DFT results

When tetragonal La-Ag-Al compound LaAg2Al2 in I4/mmm (pressurized to 6 GPa) is calculated with r2SCAN, the relative volume change is -6.268 %.

We ran r2SCAN on rhombohedral Sc2In2AlN5 (scandium indium aluminum nitride) in R-3m (pressurized to 4.5 GPa) and found that its relative volume change is -2.019 %.

When NiCo2SiGe in P-6m2 (at 12 GPa) is calculated with r2SCAN, the relative volume change is -5.120 %.

We ran r2SCAN on BeCdO2 in I-42d (at 3 GPa) and found that its relative volume change is -2.028 %.

We ran r2SCAN on trigonal GaAl2Sb3 (gallium aluminum antimonide) in P3m1 (pressurized to 2 GPa) and found that its relative volume change is -3.293 %.

When tetragonal Ca3Ga2O6 (calcium gallium oxide) in I4/mmm (pressurized to 3 GPa) is calculated with r2SCAN, the relative volume change is -2.027 %.

When KMgBi in P4/nmm (at 2 GPa) is calculated with r2SCAN, the relative volume change is -7.189 %.

We ran HSE06 on trigonal TiSiC2 in P3m1 (pressurized to 6 GPa) and found that its relative volume change is -2.903 %.

When rhombohedral IGZO in R3m (pressurized to 16 GPa) is calculated with r2SCAN, the relative volume change is -7.226 %.

When tetragonal RbK2ReO4 (rubidium potassium rhenium oxide) in I-4 (pressurized to 5 GPa) is calculated with r2SCAN, the relative volume change is -11.64 %.

When monoclinic BaHfAs2O8 in C2/m (pressurized to 8 GPa) is calculated with r2SCAN, the relative volume change is -13.72 %.

When trigonal Zr3S5Te in P3m1 (pressurized to 6 GPa) is calculated with r2SCAN+D3(BJ), the relative volume change is -11.49 %.

When Ti4NbCo5 in P4/mmm (at 3 GPa) is calculated with r2SCAN, the relative volume change is -1.722 %.

When rhombohedral Gd-Y-Ir-Ga compound GdYIr3Ga in R3m (pressurized to 12 GPa) is calculated with PBEsol, the relative volume change is -5.753 %.

We ran HSE06+D3 on 1T-hafnium disulfide in P-3m1 (pressurized to 8 GPa) and found that its relative volume change is -15.48 %.

When Mg2ScSn in P4/mmm (at 6 GPa) is calculated with r2SCAN, the relative volume change is -8.015 %.